{"formula": "α-quartz silicon(IV) oxide", "sg": "P3_221", "case": "Ga(Si)–Li(i) pair, charge +1, spin 1/2, about C1 symmetry, nucleus: O with 2 Si at 1.59 to 1.64 Å, 2.54 Å from the atom with the most spin", "xc": "HSE06", "remark": "HSE06, which gave the structure, may spread the hole too far", "isotropic ¹⁷O hyperfine coupling a [MHz]": -2.77, "axial ¹⁷O hyperfine coupling b (A∥ = a + 2b) [MHz]": -11.2, "quadrupole coupling eQVzz/h of ¹⁷O [MHz]": -5.06, "field-gradient asymmetry η": 0.39, "net spin on the atom (in its Voronoi cell) [electrons]": 0.059, "net s spin on the atom (in its PAW sphere) [electrons]": 0.001}
{"formula": "o-hafnium(IV) oxide", "sg": "Pca2_1", "case": "F(O)–V(O) pair, charge 0, spin 1/2, on the O site with 3 Hf at a mean 2.10 Å and the O site with 4 Hf at a mean 2.18 Å, about C1 symmetry, nucleus: O with 3 Hf at 2.03 to 2.12 Å, 4.37 Å from the atom with the most spin", "xc": "r²SCAN on HSE06 geometries", "remark": "the electron may be partly the host's own; in a test radical the isotropic part was over 25% off the all-electron value", "isotropic ¹⁷O hyperfine coupling a [MHz]": -7.49, "axial ¹⁷O hyperfine coupling b (A∥ = a + 2b) [MHz]": -2.03}
{"formula": "B1 magnesium monoxide", "case": "Al(Mg)–V(Mg) pair, charge 0, spin 1/2, about Cs symmetry, nucleus: O with 5 Mg at 2.00 to 2.07 Å, 3.05 Å from the atom with the most spin, mean of 2 alike", "xc": "r²SCAN on HSE06 geometries", "remark": "HSE06, which gave the structure, may spread the hole too far; its structure isn't quite that of the measured centre; in a test radical the isotropic part was over 25% off the all-electron value", "isotropic ¹⁷O hyperfine coupling a [MHz]": -7.52, "axial ¹⁷O hyperfine coupling b (A∥ = a + 2b) [MHz]": -10.3}
{"formula": "monoclinic gallium sesquioxide", "case": "Fe(Ga)–Li(Ga) pair, charge -1, spin 2, on the Ga site with 4 O at a mean 1.84 Å and the Ga site with 6 O at a mean 2.00 Å, about C1 symmetry, nucleus: O with 2 Ga at 1.86 to 1.94 Å and 1 Fe at 1.95 Å, 1.95 Å from the atom with the most spin", "xc": "DD-PBE0 on HSE06 geometries", "isotropic ¹⁷O hyperfine coupling a [MHz]": -16.8, "axial ¹⁷O hyperfine coupling b (A∥ = a + 2b) [MHz]": -2.99, "quadrupole coupling eQVzz/h of ¹⁷O [MHz]": 4.64, "net spin on the atom (in its Voronoi cell) [electrons]": 0.135}
{"formula": "m-zirconium(IV) oxide", "case": "Ru(Zr), charge +2, spin 1, about C1 symmetry, nucleus: O with 1 Ru at 1.99 Å and 2 Zr at 2.12 to 2.13 Å, 1.99 Å from the atom with the most spin", "xc": "HSE06", "remark": "the ground state is unsure", "isotropic ¹⁷O hyperfine coupling a [MHz]": -4.43, "axial ¹⁷O hyperfine coupling b (A∥ = a + 2b) [MHz]": -4.18, "quadrupole coupling eQVzz/h of ¹⁷O [MHz]": -6.60, "field-gradient asymmetry η": 0.23, "net spin on the atom (in its Voronoi cell) [electrons]": 0.038, "net s spin on the atom (in its PAW sphere) [electrons]": 0.001}
{"formula": "α-aluminum(III) oxide", "sg": "R-3c", "case": "Hf(Al)–V(O) pair, charge -2, spin 1/2, about C1 symmetry, nucleus: O with 4 Al at 1.86 to 2.03 Å, 3.39 Å from the atom with the most spin", "xc": "HSE06", "isotropic ¹⁷O hyperfine coupling a [MHz]": -47.7, "axial ¹⁷O hyperfine coupling b (A∥ = a + 2b) [MHz]": -4.85, "quadrupole coupling eQVzz/h of ¹⁷O [MHz]": 1.95, "field-gradient asymmetry η": 0.41, "net spin on the atom (in its Voronoi cell) [electrons]": 0.038, "net s spin on the atom (in its PAW sphere) [electrons]": 0.005}
{"formula": "rutile germanium(IV) oxide", "case": "Ni(Ge), charge -2, spin 1, about D2h symmetry, nucleus: O with 2 Ge at 1.81 Å and 1 Ni at 1.99 Å, 1.99 Å from the atom with the most spin, mean of 4 alike", "xc": "HSE06", "isotropic ¹⁷O hyperfine coupling a [MHz]": -27.1, "axial ¹⁷O hyperfine coupling b (A∥ = a + 2b) [MHz]": -4.47, "net spin on the atom (in its Voronoi cell) [electrons]": 0.040, "net s spin on the atom (in its PAW sphere) [electrons]": 0.006, "net p spin on the atom (in its PAW sphere) [electrons]": 0.032}
{"formula": "tetragonal rutile tin(IV) oxide", "case": "Mn(Sn), charge -1, spin 2, about C2h symmetry, nucleus: O with 1 Mn at 1.95 Å and 2 Sn at 2.07 to 2.08 Å, 1.95 Å from the atom with the most spin, mean of 2 alike", "xc": "PBEsol on HSE06 geometries", "isotropic ¹⁷O hyperfine coupling a [MHz]": 0.26, "axial ¹⁷O hyperfine coupling b (A∥ = a + 2b) [MHz]": 1.99, "quadrupole coupling eQVzz/h of ¹⁷O [MHz]": 6.49, "net spin on the atom (in its Voronoi cell) [electrons]": 0.017}
{"formula": "hafnium zirconate (HfZrO4)", "sg": "Pc", "case": "Ga(Hf)–N(O) pair, polar orthorhombic phase, Hf and Zr in alternate (001) planes, charge -1, spin 1/2, on the O site with 2 Hf and 1 Zr at a mean 2.11 Å, about C1 symmetry, nucleus: O with 1 Hf at 2.03 Å and 2 Zr at 2.03 to 2.13 Å, 2.91 Å from the atom with the most spin", "xc": "DD-PBE0 on HSE06 geometries", "remark": "this charge is never the stable one", "isotropic ¹⁷O hyperfine coupling a [MHz]": -6.60, "axial ¹⁷O hyperfine coupling b (A∥ = a + 2b) [MHz]": -2.85, "quadrupole coupling eQVzz/h of ¹⁷O [MHz]": -0.94, "net spin on the atom (in its Voronoi cell) [electrons]": 0.017}
{"formula": "hafnon (hafnium(IV) silicate)", "case": "Al(Si)–Al(Si) pair, charge -1, spin 1/2, about Cs symmetry, nucleus: O with 1 Al at 1.73 Å and 2 Hf at 2.04 to 2.18 Å, 2.75 Å from the atom with the most spin, mean of 2 alike", "xc": "DD-PBE0 on HSE06 geometries", "remark": "this charge is never the stable one", "isotropic ¹⁷O hyperfine coupling a [MHz]": -4.91, "axial ¹⁷O hyperfine coupling b (A∥ = a + 2b) [MHz]": -6.41, "quadrupole coupling eQVzz/h of ¹⁷O [MHz]": -0.92, "net spin on the atom (in its Voronoi cell) [electrons]": 0.035}
{"formula": "zircon-type ZrSiO4", "case": "Y(Zr), charge +1, spin 1, about C1 symmetry, nucleus: O with 1 Si at 1.66 Å and 2 Zr at 2.13 to 2.81 Å, 5.08 Å from the atom with the most spin", "xc": "r²SCAN on HSE06 geometries", "remark": "in a test radical the isotropic part was over 25% off the all-electron value", "isotropic ¹⁷O hyperfine coupling a [MHz]": -37.4, "axial ¹⁷O hyperfine coupling b (A∥ = a + 2b) [MHz]": -38.8}
{"formula": "A-lanthanum sesquioxide", "case": "Al(La)–O(i) pair, charge +1, spin 1/2, about C1 symmetry, nucleus: O with 1 O at 1.34 Å and 3 La at 2.57 to 3.18 Å, part of the defect and with the most spin", "xc": "r²SCAN on HSE06 geometries", "remark": "in a test radical the isotropic part was over 25% off the all-electron value", "isotropic ¹⁷O hyperfine coupling a [MHz]": -74.9, "axial ¹⁷O hyperfine coupling b (A∥ = a + 2b) [MHz]": -91.8}
{"formula": "cubic yttrium sesquioxide", "sg": "Ia-3", "case": "Ge(Y)–Si(Y) pair, charge +1, spin 1/2, on the Y site with 6 O at a mean 2.28 Å and the Y site with 6 O at a mean 2.28 Å, about C1 symmetry, nucleus: O with 1 Ge at 1.82 Å and 2 Y at 2.24 to 2.30 Å, 1.82 Å from the atom with the most spin", "xc": "DD-PBE0 on HSE06 geometries", "remark": "this charge is never the stable one", "isotropic ¹⁷O hyperfine coupling a [MHz]": -46.4, "axial ¹⁷O hyperfine coupling b (A∥ = a + 2b) [MHz]": -15.4, "quadrupole coupling eQVzz/h of ¹⁷O [MHz]": -5.56, "net spin on the atom (in its Voronoi cell) [electrons]": 0.092}
{"formula": "bixbyite In2O3", "sg": "Ia-3", "case": "Ga on In's site next to Zn on In's site, charge 0, spin 1/2, on the In site with 6 O at a mean 2.18 Å and the In site with 6 O at a mean 2.19 Å, about C1 symmetry, nucleus: O with 4 In at 2.13 to 2.27 Å, 2.71 Å from the atom with the most spin", "xc": "HSE06", "remark": "a lower, rearranged state exists", "isotropic ¹⁷O hyperfine coupling a [MHz]": -8.37, "axial ¹⁷O hyperfine coupling b (A∥ = a + 2b) [MHz]": -10.5, "quadrupole coupling eQVzz/h of ¹⁷O [MHz]": -1.28, "field-gradient asymmetry η": 0.70, "net spin on the atom (in its Voronoi cell) [electrons]": 0.057, "net s spin on the atom (in its PAW sphere) [electrons]": 0.002}